Calculations on a (110)-oriented chalcopyrite copper thiogallate surface (7.6 Å film) with PBE yield a CBM depth below vacuum of 3.99 eV.

Calculations on the (10-10) facet of hexagonal lithium chloride (LiCl) in P6$_3$mc (6.8 Å film) with PBE yield a CBM depth below vacuum of 1.73 eV.